With HSE06, we obtain for SrThCl6 (space group R-3, rhombohedral) (shear strain of +0.75% between the [11-20] and [0001] directions) (remark: doubtful: the k-points may have missed a band edge, or a crossing of bands) a theoretical smallest direct gap of 6.720 eV.
Calculations on BaPd2Sb (space group R-3m, rhombohedral) with BEEF-vdW yield a formation energy of -0.76 eV/atom.
With HSE06, we obtain for Cs2Li4Br5Cl (space group I-42m, tetragonal) a theoretical band gap of 5.82 eV.
With PET-MAD-S 1.6 (machine-learned potential), we obtain for MgIrZn2 (space group I4/mmm, tetragonal) a bulk modulus of 125 GPa.
Calculations on Nb2CN (space group Cmc21, orthorhombic) with PBEsol+DMFT yield a largest lasting moment of a d shell in the paramagnet of 0.089 μB, a largest instantaneous moment of a d shell of 1.628 μB and a mass enhancement of the quasiparticles of 1.084.
With HSE06+D3, we obtain for AlSCl (space group P3m1, trigonal) (+1% axial strain in the [1-100] direction) a lattice constant a of 3.649 Å, a lattice constant c of 6.311 Å, a density of 2.171 g/cm³, a mean distance to the nearest neighbour of 2.151 Å, a shortest distance from Cl to its first shell of neighbours of 2.076 Å and a longest distance from Cl to its first shell of neighbours of 2.076 Å. As measured, unstrained AlSCl (orthorhombic) has a density of 1.87 g/cm³.
Calculations on Al4NPAs2 (space group P-42m, tetragonal) (+1% (001) biaxial strain) with GFN1-xTB (tight binding) (remark: without LO-TO splitting) yield a highest zone-center phonon of 396 cm-1.
Calculations on Sr2ZrPdO6 (space group Fm-3m) with HSE06 yield a theoretical band gap of 3.20 eV.
With LDA, we obtain for MgHgCdS3 (space group Imm2, orthorhombic) a hole mass (harmonic mean over directions) of 0.302 m_e.
With TPSS, we obtain for LuNbO4 (lutetium niobate) (space group Pban, orthorhombic) (remark: doubtful) a hole mass (harmonic mean over directions) of 1.796 m_e.
Calculations on Ti4In2CO (space group P-3m1, trigonal) with PBEsol yield a bulk modulus of 142 GPa.
With PBE0-1/3, we obtain for zinc blende SiGe (space group F-43m, cubic) (at p = 1.5 GPa) a theoretical band gap of 2.19 eV. Experimentally, Si0.5Ge0.5 (alloy, amorphous) has an optical gap of 1.45 eV (film, hydrogenated a-Si,Ge:H, about 50 at.% Ge, glow discharge, Tauc plot).
Calculations on Bi2Te3 (space group C2/m) with HSE06+D3(BJ) yield a theoretical smallest direct gap of 0.687 eV. When Bi2Te3 (R-3m) is measured, the smallest direct gap is 0.18 eV.
With PBEsol, we obtain for BaMg2Ge2 (space group I4/mmm) a formation energy of -0.51 eV/atom.
With LDA, we obtain for Pt2CuGa (space group Fm-3m) a formation energy of -0.44 eV/atom.
Calculations on hexagonal vanadium diboride (+1.5% axial strain in the [0001] direction) with r2SCAN yield a density of states within about 0.2 eV of the Fermi level of 0.398 states/eV per atom, a mean Fermi velocity of 4.963 10⁵ m/s, an energy relative to the unstrained cell of 2.485 meV/atom and a uniaxial stress, positive in tension of 6.947 GPa.
With PET-OMat-S (machine-learned potential), we obtain for PdCuZn2 (space group Pmmn) a bulk modulus of 123 GPa.
With r2SCAN, we obtain for CdZn5S4Se2 (space group P3m1, trigonal) (shear strain of +2.25% between the [11-20] and [1-100] directions) (remark: without LO-TO splitting) a highest zone-center phonon of 335 cm-1.
Calculations on Au8SF6 (space group R-3, rhombohedral) with PBEsol yield a bulk modulus of 89 GPa.
Calculations on Zr2Au2GaAl (space group P-6m2, hexagonal) with MACE-MPA-0 (machine-learned potential) yield a shear modulus (Hill average) of 61.71 GPa, a Young's modulus (Hill average) of 158.8 GPa, an elastic constant C11 of 236.6 GPa, an elastic constant C12 of 102.8 GPa, an elastic constant C13 of 85.89 GPa and an elastic constant C33 of 140.4 GPa.
Calculations on RbMgZnBO3Br2 (space group R3, rhombohedral) with HSE06 yield a lowest optical phonon at the zone centre (negative if imaginary) of 35.30 cm⁻¹.
With HSE06, we obtain for V2RuNiSn2 (space group I-42d, tetragonal) (at the lattice parameters of Ta2RuNiSn2) a theoretical band gap of 0.65 eV.
Calculations on NiCu3 (space group Pm-3m, cubic) (at the lattice parameters of NiPt3) with MN15-L yield a magnetic moment of 0.02 μB/atom.
With HSE06, we obtain for Y2Ni2Ga (space group Immm, orthorhombic) (+1.5% (001) biaxial strain) (remark: without LO-TO splitting) a highest zone-center phonon of 186 cm-1.